DFT results

Crystal, Symmetry, Functional, Remark, In2MnHf2S6–In2MnTi2S6 mixing energy (C2/m endmembers as reference) [meV atom⁻¹]
In2MnHfTiS6, No. 5, mBEEF, doubtful: it includes the strain energy of another functional's geometry, 2.967